Computed values

Q: What does HISS give for a threefold-coordinated Si atom with one dangling bond and three Si neighbours, near the interface between Si2N2O and Si(001) (1.0 Å into the Si from interface 2, total charge +1, reaction: Si-H → bare Si + H in a nearby bond) (remark: one path at one site in one model; the same calculation in HSE06 missed its lab check)?
A: The energy of the transition state relative to the neutral passivated site alone and a hole at the valence edge of Si is 2.09 eV.

Q: What does DFT-LDA give for wurtzite AlN containing 16.7 at.% yttrium relative to total cations ((0001) epitaxial film, +2% biaxial strain, alloy modeled by one Al40Y8N48 SQS) (remark: the same calculation in r2SCAN+rVV10 missed its lab check)?
A: The ion-clamped dielectric constant perpendicular to c is 5.10 and the high-frequency relative permittivity ε_∞ along c is 5.25.

Task: estimate the LDA + Kubo-Greenwood on PBEsol geometries result for randomly located nickel vacancy defects (V_Ni) in nickel monosilicide (NiSi) in Pnma (mean over directions with stationary atoms, defect-to-lattice-site ratio 12.0:100, or 24% of the nickel positions) (remark: not checked against measurements; a cell changed shape, which a film might not allow).
Answer: residual electrical resistivity 93.6 uOhm cm and residual resistivity per unit defect concentration 7.8 μΩ cm per % of sites

Task: estimate the RPBE//r2SCAN+rVV10 result for the ligand transfer F* + BCl3 → Cl* + BFCl2, which hands Cl to a top Ga atom (originally bonded to 5 F) on GaF3(01-12) at its fivefold site (2.01 nm² cell) (remark: r2SCAN+rVV10 missed its lab check on barriers; a lower path may exist; the saddle may be that of another motion).
Answer: E_a from the adsorbed state 0.05 eV, ΔE_TS (relative to the separated reactants) 0.18 eV and backward barrier from the adsorbed product state -0.07 eV

Q: What does a collision-limit estimate on r2SCAN-D4//PBE0-D3(BJ) give for the gas-phase reaction Si(OMe)3(OCH2CF3) → Si(OMe)3 + OCH2CF3 (remark: not checked against measurements)?
A: The log10 k_∞ (s⁻¹), upper bound, 200 °C is -33.9, the log10 k_∞ (s⁻¹), upper bound, 300 °C is -24.4 and the log10 k_∞ (s⁻¹), upper bound, 400 °C is -17.7.

Q: What does r2SCAN+rVV10 give for GaN in the flat-layer P6_3/mmc-type hexagonal structure (planarity imposed), with Zn on 4.17% and Ti on 4.17% of cation sites (zero stress, one Ga44Zn2Ti2N48 special quasirandom structure (SQS))?
A: The average effective coordination number of N is 3.5 and the mean bond distance of N to its bonded neighbours is 1.942 Å.

Task: estimate the HSE06 + Boltzmann transport with a constant mean free path result for La3Pt2 in R-3 (relaxed using the r2SCAN functional) (remark: the same calculation in r2SCAN missed its lab check; the mean Hall coefficient's sign depends on the scattering that is assumed).
Answer: ordinary Hall effect (OHE) coefficient in a weak a-axis magnetic field at 295 K (negative for electrons) -4.96 ×10⁻¹⁰ m³/C, ordinary Hall coefficient R_0 in the low-field limit (T = 295 K, H ∥ c, negative for electrons) 0.082 ×10⁻¹⁰ m³/C and ordinary Hall coefficient R_0 in the weak-field limit at 295 K, averaged over directions (negative for electron-like carriers) -3.28 ×10⁻¹⁰ m³/C

Task: estimate the r2SCAN meta-GGA result for a Ga atom (with a share of the trapped electrons; neighbours O at 1.89, 1.92, 2.09 and 2.28 Å; nearest metal In at 3.01 Å; 1.72 Å from the defect) at an O vacancy (charge 0; the missing O was bonded to 2 In and 1 Ga; nearest metals Ga at 1.7 Å, In at 2.0 Å, In at 2.5 Å, Zn at 2.9 Å and In at 3.0 Å) in melt-quenched amorphous InGaZnO4 (quench rate 270 K/ps) (remark: a learned potential made the glass).
Answer: change in atomic-sphere s occupancy Δn_s (same atom, with the defect minus without) 0.09

Q: What does ωB97X-D3(BJ) give for gaseous HfF4(py)⁻ (doublet, anion of: tetrafluoro(pyridine)hafnium)?
A: The length of the shortest bond between central Hf and ligand F is 1.952 Å, the maximum centre-to-ligand Hf–F distance is 1.983 Å, the Hf–N separation is 2.172 Å, the smallest F–Hf–F valence angle is 92 °, the θ_max(F–Hf–F) is 174 ° and the narrowest F–Hf–N angle is 87 °.

Q: What does r2SCAN-D4/SMD//B3LYP-D4 with 12 explicit outer waters give for the aqueous-phase conversion of [Bi(H2O)8]³⁺ to [Bi(C2O4)(H2O)6]⁺ by uptake of C2O4²⁻ and loss of 2 H2O (ligand, in any protonation state: oxalate) (remark: the same calculation in ωB97M-V/SMD missed its lab check; the method's mean absolute error on like measurements is 1.9 log units)?
A: The log₁₀ K_bind (25 °C) is 13.0.

Task: estimate the r2SCAN meta-GGA result for brittle cleavage along a (111) sheet of In solutes occupying Au lattice sites in gold (Au) in Fm-3m (3.39 In atoms/nm² (1 per 4 primitive surface cells), charge-neutral supercell, cleaved between atomic layers 2.38 Å apart, In on the relaxed cleavage surface).
Answer: In Bader charge 0.77 e, shortest In-Au interatomic distance 2.926 Å and vertical position of In with respect to the outermost host atom (positive outward) 0.23 Å

Q: What does PBE0-D3(BJ)//ωB97X-D3(BJ) give for the reactant complex (RC) for the abstraction Al(CH3)2Cl(g) + SiCl3(g) → Al(CH3)2(g) + SiCl4(g) (doublet state) (remark: not checked against measurements)?
A: The enthalpy relative to the separated reactants at 298 K is -36.9 kJ/mol.

Task: estimate the r2SCAN+rVV10 result for the (11-20) surface of α (corundum, R-3c) Al2O3 (bare, lowest termination found) (remark: not checked against measurements).
Answer: surface energy 2.53 J/m²

Q: What does transition-state theory on r2SCAN+rVV10 give for tetrakis(tert-butoxo)hafnium adsorbed on a full inhibitor layer of pyridine (bound by pyridine → C5H4N* + ½ H2; 4.7 per nm²), less one molecule per cell, on bare Cu(111) slab (1.48 nm² periodic slab, gas held at 10 Pa) (remark: not checked against measurements; with estimated vibrations)?
A: The base-10 logarithm of the equilibrium fractional coverage of the intact adsorbate at 250 °C, without reactions is -8.6.

Task: estimate the RPBE result for pseudomorphic Pb/Mo(100) (remark: the same calculation in r2SCAN+rVV10 missed its lab check on wetting; a layer relaxed to another structure in this method).
Answer: energy per atom to add ML 3, referenced to strain-free bulk metal 0.23 eV

Task: estimate the DD-RSH-CAM result for interstitial Cu in 2H-MoTe2 in P63/mmc (remark: a lower state may be missing; a less sure level; not converged with the cell's size; less sure for a partly filled d or f shell; this method missed its lab check).
Answer: (+/0) donor level above the valence band 0.89 eV and (+/0) donor level below the conduction band 0.25 eV

Task: estimate the ωB97M-V without VV10//ωB97X-D3(BJ) result for gaseous SbH2Br (name: bromodihydridoantimony).
Answer: net dipole moment 2.24 D

Task: estimate the optB88-vdW//rev-vdW-DF2 result for the loss of one H atom from adsorbed CH3CHCH to the Hf/N-terminated HfN(100) surface, leaving CH2CHCH* and H* (remark: not checked against measurements; the program warned about an electronic state).
Answer: energy of reaction with all species adsorbed separately -0.27 eV

Task: estimate the optB88-vdW//rev-vdW-DF2 result for the elementary step CC(O)CO* + * → CCO* + CO* on Mo(111) (remark: not checked against measurements).
Answer: energy of reaction with all species adsorbed separately -0.62 eV

Q: What does B2GP-PLYP-D3(BJ)//ωB97X-D3(BJ) give for the dipolar dissociation (DD) channel e⁻ + PbOCl → Cl⁻ + [PbO]⁺ + e⁻ (gas phase) (remark: not checked against measurements)?
A: The thermodynamic threshold (T = 0 K) is 7.49 eV.

Task: estimate the rev-vdW-DF2 with HSE06 band edges result for Ti_Hf in monoclinic hafnium(IV) oxide in P2_1/c (using elemental reference phases for the atomic chemical potentials) (remark: not checked against measurements).
Answer: defect formation energy E^f for a mid-gap Fermi level 1.65 eV and favored charge state for the Fermi level at the gap center 0.00 e

Task: estimate the HSE06 hybrid DFT result for O_i point defect near the interface of a-Al2O3 on a-InGa3Zn2O8 (6.4 Å into the amorphous InGa3Zn2O8 from interface 2, bonded to 1 O at charge +2, bonded to 1 Ga + 2 In + 1 Zn at charge -2) (remark: one site in one model; the glass itself may hold the carrier; this method missed its lab check).
Answer: (+2/+1) charge transition level above the a-InGa3Zn2O8 VBM 0.94 eV, energy from the +2/+1 transition level up to the amorphous InGa3Zn2O8 CBM 1.92 eV, (+2/+1) charge transition level above the a-Al2O3 VBM 0.53 eV and energy from the +2/+1 transition level up to the amorphous Al2O3 CBM 4.91 eV

Task: estimate the r2SCAN+rVV10//rev-vdW-DF2 result for the reaction TiBr* + H* → Ti* + HBr* on Al-terminated γ-TiAl(110) (remark: the same calculation in rev-vdW-DF2 missed its lab check; the energy of spin polarization is rev-vdW-DF2's; only an estimate, as no saddle converged; the slab's lower magnetic state isn't used).
Answer: ΔE‡ from the separately adsorbed reactants 2.80 eV

Task: estimate the CCSD(T)//ωB97X-D3(BJ) result for the homogeneous gas reaction in which CuCl oxidatively adds CH3OH to afford CuH(CH3O)Cl (remark: the same calculation in ωB97M-V missed its lab check on transition metals' reaction enthalpies; a large T1 diagnostic; a species has a lower, rearranged form; a species is a high-lying triplet, not what would really form).
Answer: Δ_rH(298 K) 232.6 kJ/mol